Calculated properties

Sn₃IrLa (space group I4mm, tetragonal) was studied in N12, where its calculated band gap equals 0.00 eV.
Within MACE-MPA-0 (machine-learned potential), Pb₂RbCsBr₆ (space group Pmn2₁, orthorhombic) is found to have a transverse speed of sound in a polycrystal of 1.058 km/s and an elastic Debye temperature of 103.3 K.
PtBa₂O₄ (space group Pbam, orthorhombic) was studied in WC (remark: doubtful: it includes the strain energy of another functional's geometry), where its energy of formation equals -1.78 eV per atom.
SbB₃P₂As₂ (space group P3m1, trigonal) was studied in PBEsol, where its elastic constant C33 equals 175.8 GPa, its elastic constant C44 equals 11.02 GPa and its Poisson's ratio (Hill average) equals 0.291.